LAK gives BiAlPd4Y4 (space group P4/m) a near-Fermi-level density of states (DOS, window half-width ≈ 0.2 eV) of 0.518 states/eV per atom.

PET-MAD-S 1.6 (machine-learned potential) predicts that ZrSi2CGe2 (space group P3m1) has a ΔHf of 0.19 eV/atom.

PET-OMat-S (machine-learned potential) gives SnPb2Si3Ge6 (space group P31m) (-2.4% biaxial strain in the (0001) plane) an E_strain of 9.952 meV atom⁻¹ and a direction-averaged in-plane stress σip (positive for tension) of -2.530 GPa.

TPSS predicts that Hg5S2Se2Te (space group C222) (remark: doubtful: it includes the strain energy of another functional's geometry) has a relative energy taking the Imm2 atomic ordering with 29% unlike-species pairs as zero of -0.188 meV atom⁻¹.

WC predicts that Fe2Mn (space group P-3m1) (+0.75% (0001) biaxial strain) has a magnetic moment per atom of 1.68 μB/atom.

r2SCAN predicts that VHfCa2O6 (space group P4/mmm) (remark: doubtful) has a magnetic moment per atom of 0.10 μB/atom.

PBEsol predicts that WMoO6 (space group P4cc) (-2.25% biaxial strain in the (001) plane) (remark: doubtful) has a conduction-band effective mass of 0.26 m_0.

PET-OMAD-S (machine-learned potential) predicts that Mo2WTiSi8 (space group I-4m2) has a volume of 13.4 Å³/atom.

rSCAN gives ScK3Cl6 (space group Fm-3m) a calculated Eg^dir of 4.513 eV.

PBEsol gives Mn2FeCSi (space group P4/mmm) a near-Fermi-level density of states (DOS, window half-width ≈ 0.2 eV) of 0.830 states/eV per atom, a spin polarization around the Fermi energy of -45.36 % and a largest atomic spin magnetic moment of 0.954 μB.

LDA gives a sheet of Ta3SnSe8 a work function φ of 5.25 eV.

PBEsol gives PbGa4Si (space group R3m) (-1% uniaxial deformation along [0001]) a length of lattice vector a of 3.911 angstrom, a lattice parameter c of 28.16 angstrom, a density of 6.866 g/cm3, an average nearest-neighbor distance of 2.682 angstrom, a minimum first-shell coordination distance d_min of Si of 2.578 angstrom and a distance from Si to its farthest first-shell neighbor of 2.667 angstrom.